formula	symmetry	method	remark	result
Rb2PdF3Br	Amm2	GGA-PBEsol	doubtful	hole mass (harmonic mean over directions) 2.457 m_e
LuScS2F2	Imma	r²SCAN+SOC	-	hole mass (harmonic mean over directions) 0.495 m_e; energy of mixing from ScSF and LuSF in the P4/nmm structure 11.90 meV/atom
In2GaP3	R3	SCAN	-	hole mass (harmonic mean over directions) 0.214 m_e
Sc4Al3N7	R3m	GGA-PBEsol	doubtful: the gap is so narrow that the bands may be inverted	hole mass (harmonic mean over directions) 0.445 m_e
Li3Nb3FeOs2Sn3	Imm2	r²SCAN	doubtful	hole mass (harmonic mean over directions) 0.624 m_e
Cs2InGaH4	Amm2	r²SCAN+D4	-	hole mass (harmonic mean over directions) 0.241 m_e
Zr2CN4	P-3m1	SCAN+rVV10	-	hole mass (harmonic mean over directions) 3.921 m_e
In3GaTeSe2S	Pm	optB88-vdW	-	hole mass (harmonic mean over directions) 0.800 m_e; energy of mixing from In3GaTeS3 and In3GaTeSe3 in the Pm structure -0.897 meV/atom
NaAsTi2O6	C2/m	GGA-PBEsol	-	hole mass (harmonic mean over directions) 1.304 m_e; shear modulus (Hill average) 45.86 GPa; Young's modulus (Hill average) 115.8 GPa; Poisson's ratio (Hill average) 0.262; longitudinal speed of sound in a polycrystal 6.271 km/s
HfSi4C5	P3m1	optB88-vdW	-	hole mass (harmonic mean over directions) 0.715 m_e
Rb2LaBiTe3S	Pm	HSE	doubtful	hole mass (harmonic mean over directions) 0.930 m_e
LiInTe2	P3m1	PBEsol+D3(BJ)	-	hole mass (harmonic mean over directions) 0.384 m_e
BaCaOsO6	P3	MS0	doubtful	hole mass (harmonic mean over directions) 2.634 m_e
Ra4TeSeF4	Cmmm	r²SCAN+rVV10	doubtful	hole mass (harmonic mean over directions) 0.992 m_e
BSi2P	I-42d	HSE	-	hole mass (harmonic mean over directions) 0.293 m_e
MgBi2HfO6	R3	r²SCAN	doubtful	hole mass (harmonic mean over directions) 1.872 m_e